First-principles data

Ge4RuP4 [No. 1] was studied in PBEsol (remark: doubtful), where its static permittivity equals 21.6.
Within PBEsol, CaMgAgAlS4 [I-4] is found to have a static permittivity of 7.6.
Sr4Y3Sc5O16 [No. 6] was studied in PBEsol, where its static permittivity equals 21.2.
Within r²SCAN+D3(BJ), SrAgO2 [No. 12] (+2.4% strain along the [001] axis, no transverse cell relaxation) (remark: doubtful) is found to have a static permittivity of 17.5.
SrIn2Se4 [No. 97] (lattice parameters set to CaIn2Se4 values) was studied in r2SCAN, where its static permittivity equals 11.7.
PbGe2Te3 [No. 8] ((001)-plane biaxial strain: +2%, cell clamped out of plane) was studied in r2SCAN (remark: doubtful), where its static permittivity equals 40.9.
Ca6S5Se [C2/m] was studied in PBEsol, where its static permittivity equals 11.8.
Within r2SCAN, α-TeO2 [P41212] (-2% biaxial strain in the (110) plane) is found to have a static permittivity of 22.6. Measurements on unstrained TeO2 (P41212) find a static permittivity of 23.44 (single crystal).
AgH3NBr [No. 11] was studied in PBEsol, where its static permittivity equals 6.5.
NaLuPo2 [No. 166] (uniaxially strained by +1.6% along [11-20]) was studied in PBEsol (remark: doubtful), where its static permittivity equals 18.3.
Mg2CdZnO4 [P3m1] was studied in PBEsol (remark: doubtful), where its static permittivity equals 8.3.
NaLuSb2O6 [No. 146] was studied in PBEsol (remark: doubtful: two programs disagree under PBEsol), where its static permittivity equals 23.1.
SrRuCdH6 [No. 8] was studied in PBEsol (remark: doubtful: it relaxed to a cell whose proportions differ from the given one's by over 8%), where its static permittivity equals 15.0.
Within r2SCAN, In2SSe2 [No. 109] is found to have a static permittivity of 7.8.
Within r2SCAN, MoSnO4 [No. 198] ((001)-plane biaxial strain: +3%, cell clamped out of plane) is found to have a static permittivity of 16.1.
Within r²SCAN+D3(BJ), β-BeO (uniaxially strained by +1.5% along [100]) is found to have a static permittivity of 6.8. Experiment gives unstrained BeO (P63mc) a static permittivity of 6.7 (at 1 GHz).